First-principles data

Calculations on ZnSnSi2O6 in R-3 with r²SCAN+rVV10 yield a directionally averaged hole effective mass (harmonic mean) of 0.769 m₀.